Simulation summary

Q: What does r²SCAN+SOC give for the (100) surface of YbRu2Ge2 (I4/mmm) (6.3 Å film)?
A: The work function is 4.32 eV.

Task: estimate the r²SCAN result for a (101)-oriented surface of NaPoSe2 (I4_1/amd) (t_film = 5.3 Å) (remark: doubtful).
Answer: work function 4.51 eV

Q: What does GGA-PBEsol give for the (110) surface of ScHfCoZn (P4mm) (9.0 Å film)?
A: The work function is 3.84 eV.

Task: estimate the AM05 result for a thin (111)-oriented layer of NbW (thickness ~7 Å, Ta replacing the outermost Nb atoms).
Answer: work function 3.08 eV

Task: estimate the HSEsol result for a thin (11-20)-oriented layer of PdAgSn2 (thickness ~10 Å, Bi replacing the outermost Sn atoms).
Answer: work function 4.45 eV

Task: estimate the HISS result for a (100)-oriented surface of Cu2ZnAl2 (Pmmn) (t_film = 8.1 Å).
Answer: work function 4.60 eV

Q: What does r²SCAN+SOC give for a (10-10)-oriented surface of Ta2RuN3 (P-62m) (t_film = 4.4 Å)?
A: The work function is 4.67 eV.

Task: estimate the rev-vdW-DF2 result for a (100)-oriented surface of NbW3Mo6 (P2_1/m) (t_film = 14.9 Å).
Answer: work function 3.83 eV